1. MoWSe4 in P-6m2, Bi at the W position, under +2.4% of biaxial strain in the (0001) plane, 1 in 4: GGA-PBE (remark: doubtful: it includes the strain energy of another functional's geometry) ΔE_sub 5.2 eV